Simulation summary

| formula | symmetry | method | remark | result |
|---|---|---|---|---|
| Ca2TmBiO6 | R3 | HSE06 | 4f levels left out | theoretical VBM–CBM gap 3.73 eV |
| La2NpZrN4 | P2/m | r2SCAN | - | ΔH_f -1.66 eV per atom |
| Sr2YbReO6 | Fm-3m | r2SCAN | - | reflectivity at 450 nm 11 %; reflectivity at 550 nm 10 %; reflectivity at 633 nm 8 %; reflectivity at 650 nm 9 % |
| Ca2Ru7B8 | P42/m | r2SCAN | - | shortest B–B distance 1.77 angstrom; distance between the nearest ruthenium and boron atoms 2.04 angstrom; distance between the nearest calcium and ruthenium atoms 3.06 angstrom |
| Pd8In2Te | P4/mmm | r2SCAN | - | average interband contribution to Im(ε) in the 800–2500 nm range 55 |
| MgPdZn3 | P21/m | r2SCAN | - | electric field gradient V_zz at Mg 1.61 ×10²¹ V/m²; η_Q(Mg) 0.43; magnitude of C_Q(Mg) 7.77 MHz; highest-frequency Mg NQR line 2.26 MHz; electric field gradient V_zz at Pd 2.06 ×10²¹ V/m²; η_Q(Pd) 0.66 |
| NpF5 | C2/c | r2SCAN+rVV10 | - | Np magnetic moment 1.73 Bohr magnetons |
| La4MgIn | C2/m | r2SCAN | - | total magnetic moment per atom 0.02 μB/atom |